First-principles data

crystal  system  theory  remark  result
regular silicon-silicon bond near the interface of Si$_{4}$O$_{5}$N$_{2}$ on Si(001)  1.0 Å into the Si from interface 1, total charge 0, reaction: Si-Si + HF → Si-F + H-Si  HSE06 + transition-state theory with a kT/h prefactor  one path at one site in one model; not checked against measurements  log10 k$_{f}$ (k$_{f}$ in s⁻¹, ZPE-corrected) at 125 °C -4.2; log10 k$_{f}$ (k$_{f}$ in s⁻¹, ZPE-corrected) at 400 °C 3.0; log10(k$_{rev}$/s⁻¹) with zero-point energy correction at 125 °C -10.7; log10(k$_{rev}$/s⁻¹) with zero-point energy correction at 400 °C -0.8
vacancy-compensated Ba-doped Pca2₁ ZrO$_{2}$, Ba on 6.25% of cation sites and vacancies on 3.12% of O sites  (111) film, -2% biaxial strain, one Zr$_{30}$Ba$_{2}$O$_{62}$ SQS  GGA-PBEsol  not checked against measurements  a-axis lattice parameter 5.263 Å; b-axis length 5.017 Å; unit-cell dimension along the c axis 5.103 Å
La substitutional at the Mo site of freestanding single-layer 2H-MoS$_{2}$  -  HSE06 hybrid DFT  such sites, shapes and spins missed their lab check  shortest La–S interatomic distance at charge +1 2.65 Å; Bader partial charge on the La atom, cell charge +1 1.69 e; shortest La–S interatomic distance at charge 0 2.68 Å; Bader partial charge on the La atom, cell charge 0 1.66 e; shortest La–S interatomic distance at charge -1 2.72 Å; Bader partial charge on the La atom, cell charge -1 1.63 e
cleavage of adsorbed CCCC into 2 surface-bound C2 fragments on the silicon-terminated (011) surface of IrSi (unit cell with b < a < c)  -  r2SCAN+rVV10//rev-vdW-DF2  not checked against measurements  reaction energy for separately adsorbed reactants and products 0.49 eV
gaseous Fe(dmbd)⁺  quartet, cation of: (2,3-dimethylbutadiene)iron  ωB97X-D3(BJ)  -  shortest Fe–C bond length (central atom to ligand) 2.130 Å; max. central atom-ligand distance d(Fe-C) 2.220 Å
gaseous PtOBr  name: bromooxoplatinum  ωB97M-V//ωB97X-D3(BJ)  -  proportion of Pt 6s character in the extra electron's orbital in the optimised anion structure 43 %; proportion of Pt 5d character in the extra electron's orbital in the optimised anion structure 41 %; proportion of O 2p character in the extra electron's orbital in the optimised anion structure 14 %; root-mean-square radius of the excess electron's orbital at the optimized anion geometry 1.5 Å
Co(0001) (clean surface)  ordered monolayer of the thiol C2H6S (R-SH → RS* + ½ H2, R = ethyl), 5.44 molecules/nm², 2 per cell  r2SCAN+rVV10 on rev-vdW-DF2 geometries  not checked against measurements  energy change per molecule on reaction of the gas with the uncoated surface (negative if energy is released) -1.77 eV; substrate work function before coating 5.11 eV
AlF adsorbed on Rh(111)  -  rev-vdW-DF2  this method missed its lab check  adsorption energy E$_{ads}$ (negative = bound) -3.17 eV; formation energy referenced to solid Al and gas-phase HF and H$_{2}$ -3.12 eV
ruthenium adsorption system on bcc tungsten (110) with one adsorbed atom per cell  slab cell with in-plane area A = 114 Å^2  LAK + Boltzmann transport  the same calculation in r2SCAN missed its lab check  1 − p, with p the Fuchs specularity parameter (0 for specular reflection) 0.279; (ρ$_{film}$ − ρ$_{0}$)·t/2 for a thick film with two identical surfaces, averaged over current directions 4.56 μΩ cm nm; excess resistivity × film thickness per surface, thick-film limit, for current flow along [001] 5.87 μΩ cm nm; excess resistivity × film thickness per surface, thick-film limit, for current flow along [1-10] 3.24 μΩ cm nm; effective diffuse-scattering area per defect 28.5 Å²; excess ρ·t over the clean surface for a normalized defect density of 1 nm⁻² 4.66 μΩ cm nm
wurtzite AlN with 33.3% Gd on the cation sublattice  (0001) film, -2% biaxial strain, one Al$_{32}$Gd$_{16}$N$_{48}$ SQS  r2SCAN meta-GGA  not checked against measurements  low-frequency dielectric constant for E ⊥ c, clamped cell 10.87; c-axis static dielectric constant, strain-clamped 12.82
gaseous AsH2(OtBu)  name: (tert-butoxy)arsine  B2GP-PLYP-D3(BJ)//ωB97X-D3(BJ)  not checked against measurements; the ion is at best metastable  adiabatic ionisation energy 8.63 eV; adiabatic EA -0.30 eV; VDE of the anion 1.11 eV
vacancy-compensated La-doped Pca2₁ HfO$_{2}$, La on 6.25% of cation sites and vacancies on 1.56% of O sites  (111) film, 0% biaxial strain, one Hf$_{30}$La$_{2}$O$_{63}$ SQS  HSE06 on r2SCAN+rVV10 geometries  not checked against measurements  computed energy gap (counting any defect levels) 5.0 eV